| Crystal | Space group | Functional | Remark | ΔHf [eV/atom] |
|---|---|---|---|---|
| InZnNi2Pt2Sc2 | P-4m2 | HSE | - | -0.79 |
| ZrHf2S6 | Cm | optB88-vdW | doubtful: it includes the strain energy of another functional's geometry | -1.74 |
| SnZrHf | P4/nmm | AM05 | doubtful: it includes the strain energy of another functional's geometry | -0.43 |
| Nb4V2C3 | P-3m1 | r²SCAN | - | -0.56 |
| NiTeSe4 | P-1 | r2SCAN+rVV10 | - | -0.07 |
| WTaGe2Si2 | Amm2 | HSE | doubtful: it includes the strain energy of another functional's geometry | -0.22 |
| Cd2SiTe4 | I-42m | r2SCAN+D4 | - | -0.34 |
| MoHf3Se5Te3 | P3m1 | rev-vdW-DF2 | doubtful: it includes the strain energy of another functional's geometry | -0.94 |
| Cs4AuIBrCl | P2/m | PBEsol+SOC | doubtful: it includes the strain energy of another functional's geometry | -1.40 |
| CsCuC2 | P42/mmc | HSE | doubtful: it includes the strain energy of another functional's geometry | 0.23 |
| AuRh2Ge | P4/mmm | r2SCAN+rVV10 | - | -0.09 |
| Ga6Ni2Zr3Hf | R3m | r²SCAN | - | -0.58 |
| Ga2Al2AsP2Sb | Cmm2 | GGA-PBEsol | - | -0.32 |
| PdHgS2 | P3m1 | GGA-PBEsol | - | -0.18 |
| SrSnZnSb2 | Cmc21 | r²SCAN | doubtful: it relaxed to a cell whose proportions differ from the given one's by over 8% | -0.47 |
| AlAg2Cu2 | I4/mmm | PET-MAD-S 1.6 (machine-learned potential) | - | -0.06 |